| compound | symmetry | case | functional | V/N [Å³/atom] |
|---|---|---|---|---|
| HfNaNbO6Sr | F-43m | - | B1WC | 12.9 |
| Al2MoTi3 | Cmmm | - | SevenNet-l3i5 (machine-learned potential) | 16.1 |
| Ag2BaSe3SnTe | P1 | - | SevenNet-0 (machine-learned potential) | 30.8 |
| MnNi3S4 | P-43m | - | PET-OMat-S (machine-learned potential) | 17.2 |
| AlAuNd | P-62m | - | PET-OMat-S (machine-learned potential) | 22.7 |
| CsCl-type AlY | - | - | PET-MAD-S 1.6 (machine-learned potential) | 23.4 |
| MgPbSSe | R3m | pressurized to 2 GPa | PET-OMAD-S (machine-learned potential) | 22.1 |
| La2Sb4Zn | P-4m2 | - | DFT-r2SCAN | 28.9 |
| Cu2MnSnS4 | Fmm2 | - | DFT-r2SCAN | 20.3 |
| CdPb3SSe3 | P4mm | (001) in-plane biaxial strain of -0.5% | WC | 26.6 |
| I6KMnSnTl | R3 | - | PET-OMat-S (machine-learned potential) | 41.9 |
| ε-NNi3 | - | - | DFT-PBEsol | 9.5 |
| La2AsBr2 | P-3m1 | - | r2SCAN+D3(BJ) | 32.4 |
| As4Ta3W | Cc | - | MACE-MPA-0 (machine-learned potential) | 17.2 |
| SiSe | P63mc | - | vdW-DF | 29.7 |
| TaMn2S6 | C2/m | spins ferromagnetic | r2SCAN+D3(BJ) | 18.5 |